Simulation summary

According to hybrid DFT (HSE06), CdMnV (space group I4mm) has an electronic DOS in a window of about ±0.2 eV centered on the Fermi energy of 0.320 states/eV per atom, a mean carrier speed at the Fermi energy of 2.721 10⁵ m/s, an arithmetic mean of the Voigt and Reuss shear moduli of 90.64 GPa, a VRH-averaged elastic modulus E of 227.0 GPa, a stiffness matrix element C11 of 311.6 GPa and a stiffness matrix element C12 of 101.0 GPa.

According to DFT-LDA, CoCd$_4$ (space group I4/m) (+2.25% equibiaxial strain in (001)) has an electronic DOS in a window of about ±0.2 eV centered on the Fermi energy of 0.498 states/eV per atom.

According to LDA (VWN), RuNiMo (space group P$\bar{6}$m2) (lattice fixed to that of MoNiCu) has an electronic DOS in a window of about ±0.2 eV centered on the Fermi energy of 1.444 states/eV per atom, a mean carrier speed at the Fermi energy of 3.002 10⁵ m/s and a maximum site-projected spin moment of 0.000 μB.

According to optB88-vdW, Ni$_2$Co (space group I4/mmm) ((001) in-plane biaxial strain of +1%, no out-of-plane cell relaxation) has an electronic DOS in a window of about ±0.2 eV centered on the Fermi energy of 1.082 states/eV per atom, a mean carrier speed at the Fermi energy of 3.156 10⁵ m/s, a spin polarization P close to the Fermi level of -70.85 %, a maximum site-projected spin moment of 1.703 μB, a total energy per atom referenced to zero strain of 2.899 meV per atom and a direction-averaged in-plane stress σ$_{ip}$ (positive for tension) of 4.357 GPa.